Calculated properties

Crystal & Space group & Case & Method & Remark & Result & experiment \\
\hline
K2IrCl2Br4 & C2/m & (001) surface, 11.7 Å film & WC & - & net magnetic moment μ 0.11 μ_B/atom & - \\
BaAuZnIn & R3m & Hg_In center, 1 in 8 & r2SCAN+SOC & doubtful: it includes the strain energy of another functional's geometry & energy of substitution -0.01 eV & - \\
thortveitite-type scandium pyrogermanate & - & Ru_Ge center, 1 in 6 & AM05 & doubtful & calculated widest gap in the density of states around EF 2.244 eV & - \\
InGa3Al4Se8 & P3m1 & Pb substituting for Ga (site 3 of 3), 1 in 9 & rVV10 & doubtful & net spin magnetic moment per cell 0.250 μ_B; highest spin magnetic moment among all atomic sites 0.032 μ_B & - \\
TiMo3Ga2C2 & P3m1 & - & PET-MAD-S 1.6 (machine-learned potential) & - & mean atomic volume 13.3 A^3/atom & - \\
Ca4Co4SiGeN2 & C2/m & - & MACE-MPA-0 (machine-learned potential) & - & arithmetic mean of the Voigt and Reuss shear moduli 31.84 GPa; VRH Young's modulus 83.39 GPa; maximum phonon frequency at Γ (simulation cell) 709.6 cm⁻¹; ΔE_mix vs. Immm Ca2Co2GeN and Immm Ca2Co2SiN -2.463 meV/atom; Hill-averaged Poisson ratio 0.310; polycrystalline longitudinal sound velocity 5.126 km s⁻¹ & - \\
Rb4HfTe4 & I-42m & (110) surface, 5.2 Å film & r2SCAN & - & surface energy per unit area 0.22 J/m² & - \\
TaW4Si10 & I4/mmm & Re_W center (site 1 of 2), 12.5% Re & TM & - & electronic density of states near the Fermi level (within about 0.4 eV) 0.170 states/eV per atom & - \\
W4Ge3Si5 & Amm2 & - & MS-B86bl & - & enthalpy of formation -0.17 eV per atom & - \\
magnesium germanium arsenide (MgGeAs2) & I-42d & Pt_Ge center, 1 in 8 & HSE06 & - & calculated energy of the lowest unoccupied state relative to the highest occupied state 0.000 eV & - \\
Hf2Nb2CN3 & P4/mmm & - & r2SCAN+rVV10+SOC & - & electronic density of states near the Fermi level (within about 0.4 eV) 0.397 states/eV per atom & - \\
nickel monoaluminide (NiAl) & P3m1 & (11-20) surface, 8.2 Å film & PBEsol & - & calculated bandgap energy 0.00 eV & bulk NiAl (CsCl structure, Pm-3m): band gap 0 eV (metallic, no gap) \\
Y6CSe5 & C2/m & (010) surface, 11.9 Å film & r2SCAN & - & nearest-neighbor distance averaged over all atoms 2.649 angstrom; film thickness measured between the outermost atomic centers 10.26 angstrom; minimum interatomic distance 2.402 angstrom & - \\
Cu2ZnSnSSe3 & P1 & P_S center, 1 in 4 & HSE06 & - & calculated widest gap in the density of states around EF 0.670 eV; calculated energy of the lowest unoccupied state relative to the highest occupied state 0.000 eV & Cu2ZnSn(S0.25Se0.75)4 (alloy, kesterite, I-4): optical gap 1.1 eV (film, solar cell absorber, S/(S+Se) ratio by EDS, external quantum efficiency) \\
ScZrZn2 & P4/mmm & - & PBEsol & - & electronic density of states near the Fermi level (within about 0.4 eV) 0.826 states/eV per atom & - \\
Cr8Ru & I4/mmm & (110) surface, 18.1 Å film & PBEsol & - & nearest-neighbor distance averaged over all atoms 2.404 angstrom; film thickness measured between the outermost atomic centers 16.16 angstrom; minimum interatomic distance 2.332 angstrom & - \\
Pb2HgS3 & C2/m & (001) surface, 12.0 Å film & LAK & doubtful: it includes the strain energy of another functional's geometry & surface energy per unit area 0.18 J/m² & - \\
chromium aluminum carbide MAX phase & - & Ta_Cr center, 1 in 16 & SevenNet-l3i5 (machine-learned potential) & - & energy of substitution 0.08 eV & - \\
CuGa2AsS2 & I-4m2 & - & r2SCAN & - & R at 589 nm 26.52 %; real refractive index (589 nm) 3.058; k at 589 nm 0.423; real refractive index (193 nm) 2.364; k at 193 nm 2.584 & - \\
ScFeC2 & P4/nmm & - & MGGAC & - & net magnetic moment μ 0.49 μ_B/atom & - \\
bismuth oxyselenide (Bi2O2Se) & I4/mmm & Te_Se center, 7.69% Te & HSE06 & - & cell parameter a 3.884 angstrom; unit-cell parameter c 12.28 angstrom; average nearest-neighbor distance at the 20-coordinate dopant site 3.570 angstrom; change in average atomic volume 0.766 % & - \\
Sn4Hg2Se2STe3 & Pm & - & GW (G₀W₀@r2SCAN) & - & median optical transition energy E_med 2.538 eV & - \\
copper(I) tetrabromoaluminate (CuAlBr4) & P-42c & Sn_Al center, 1 in 4 & r2SCAN & doubtful & net spin magnetic moment per cell 0.331 μ_B; highest spin magnetic moment among all atomic sites 0.061 μ_B & - \\
NaAu3HfTe4 & P-43m & neutral Te vacancy, 36-atom cell & PBEsol & - & calculated widest gap in the density of states around EF 0.407 eV; calculated energy of the lowest unoccupied state relative to the highest occupied state 0.407 eV & - \\